According to PBEsol, FeCoPtNi [Pmmm] (-1% uniaxial strain along [010]) has a distance from cobalt to the furthest atom in its first coordination sphere of 2.580 Å and a mean lateral strain ε$_{lat}$ of 0.386 %.
At the PBE level, the cobalt tungsten phosphide CoWP [Pnma, No. 62] (-1.2% biaxial strain in the (001) plane) shows a distance from cobalt to the furthest atom in its first coordination sphere of 2.330 Å and an ε$_{zz}$ (z normal to the (001) plane) of 1.029 %.